First-principles data

| compound | symmetry | system | functional | result |
|---|---|---|---|---|
| Ta$_5$V | Cmmm | - | DFT (PBEsol) | density of states N(E) averaged over approximately E$_F$ ± 0.2 eV 1.436 states/eV per atom; Voigt–Reuss–Hill shear modulus 61.98 GPa; Young's modulus E in the Hill approximation 168.9 GPa; Poisson's ratio ν$_H$ in the Hill approximation 0.362; v$_L$ (polycrystal) 4.292 km/s; aggregate shear-wave velocity V$_S$ 1.993 km/s |
| SrPdPt2O6 | Cmmm | +1.5% biaxial strain in the (100) plane | DFT (PBEsol) | density of states N(E) averaged over approximately E$_F$ ± 0.2 eV 0.220 states/eV per atom; elastic strain energy 5.000 meV atom⁻¹; mean in-plane stress σ$_∥$ (positive = tensile) 4.054 GPa |
| PbGeP$_2$ | I$\bar{4}$2d | - | MS0 | density of states N(E) averaged over approximately E$_F$ ± 0.2 eV 0.021 states/eV per atom |
| TiSnTe | P4/nmm | - | rSCAN | density of states N(E) averaged over approximately E$_F$ ± 0.2 eV 0.377 states/eV per atom |
| TiTa$_3$Si$_2$ | Fmm2 | - | BEEF-vdW | density of states N(E) averaged over approximately E$_F$ ± 0.2 eV 0.627 states/eV per atom |
| TiNbMo$_2$ | Fm$\bar{3}$m | - | SCAN | density of states N(E) averaged over approximately E$_F$ ± 0.2 eV 1.082 states/eV per atom; Fermi velocity averaged over the Fermi surface 5.147 10⁵ m/s |
| Ta$_2$AuAl | Cmm2 | - | optB88-vdW | density of states N(E) averaged over approximately E$_F$ ± 0.2 eV 0.525 states/eV per atom; Fermi velocity averaged over the Fermi surface 3.976 10⁵ m/s |
| SrHg$_2$In$_2$ | I4/mmm | cell parameters taken from SrHg$_2$Al$_2$ | PBEsol+D3(BJ) | density of states N(E) averaged over approximately E$_F$ ± 0.2 eV 0.334 states/eV per atom |
| SrAg$_5$ | P6/mmm | ε$_{biax}$ = +1.5% in the (11$\bar{2}$0) plane | hybrid DFT (HSE06) | density of states N(E) averaged over approximately E$_F$ ± 0.2 eV 0.324 states/eV per atom; elastic strain energy 2.358 meV atom⁻¹; mean in-plane stress σ$_∥$ (positive = tensile) 1.101 GPa |
| Hf4PtPd | P4/mmm | - | DFT (PBEsol) | density of states N(E) averaged over approximately E$_F$ ± 0.2 eV 0.532 states/eV per atom; Voigt–Reuss–Hill shear modulus 64.09 GPa; Young's modulus E in the Hill approximation 169.0 GPa; C11 247.0 GPa; C12 111.6 GPa; C13 129.8 GPa |
| Sc$_2$CAs | P6$_3$/mmc | - | LAK | density of states N(E) averaged over approximately E$_F$ ± 0.2 eV 0.224 states/eV per atom |
| Sr2BaIn | P4mm | on the lattice of Sr2BaAl | DFT (r2SCAN) | density of states N(E) averaged over approximately E$_F$ ± 0.2 eV 0.765 states/eV per atom; Fermi velocity averaged over the Fermi surface 3.223 10⁵ m/s |
| MgAg2Zn | P4/mmm | - | hybrid DFT (HSE06) | density of states N(E) averaged over approximately E$_F$ ± 0.2 eV 0.221 states/eV per atom |
| Si$_4$C$_3$Ge | P$\bar{4}$3m | ε$_{biax}$ = +1% in the (001) plane | DFT-LDA | density of states N(E) averaged over approximately E$_F$ ± 0.2 eV 0.137 states/eV per atom; elastic strain energy 2.007 meV atom⁻¹; mean in-plane stress σ$_∥$ (positive = tensile) 2.962 GPa |
| Ru7Al | Fmm2 | - | DFT-LDA | density of states N(E) averaged over approximately E$_F$ ± 0.2 eV 0.905 states/eV per atom |
| TiHfAu | P$\bar{3}$m1 | cell parameters taken from TiNbAu | r2SCAN+rVV10 | density of states N(E) averaged over approximately E$_F$ ± 0.2 eV 1.106 states/eV per atom |